Computed values

Compound & Case & Method & Remark & Segregation energy from the same defect in bulk TiSi2 (negative if bound) [eV] \\
\hline
diffusion of the interstitial N along the coincidence interface of C54 TiSi2(001) with bcc Ta(110) & matched at 6:15 surface cells, rotated by 10.7°, Ta strained by 1.6% and 0.2%, with a the shortest axis and c the longest & DFT-r2SCAN & this method missed its lab check; an idealized interface; the defect probably lies lower away from the interface & -3.32 \\
diffusion of the interstitial H along the coincidence interface of C54 TiSi2(001) with Si-terminated 3C-SiC(111) & surface unit cell ratio 3:7, rotation angle 10.7°, SiC strain 1.6% and 1%, axis convention a < b < c & DFT-r2SCAN & this method missed its lab check; an idealized interface & -0.29 \\